With PBEsol ΔSCF on r2SCAN+rVV10 geometries, we obtain for a surface Rh atom (bonded to H and 9 Rh; level with the adsorbate-free surface's top heavy atom; one of 2 alike) beside reacted SiH(NMe2)3 (split into C6H18N3Si (on Rh) and H (on Rh)) on bare Rh(111) slab (adsorbed at a surface density of 1.01 × 10¹⁴ per cm²) (remark: its lab check passed, but had no case like this; other products may be lower) a Rh 3d5/2 core-level binding energy (CLBE, Fermi-level reference, aligned to one measured peak) of 306.74 eV and a ΔEB(Rh 3d5/2) relative to the substrate line of -0.48 eV.